Simulation summary

Cu2 Ga2 S1 Te3 [No. 5] by r²SCAN (remark: doubtful) -> static k value 13.1
Cu1 Pt2 W1 [No. 123] by r2SCAN+SOC -> ΔHf -0.25 eV per atom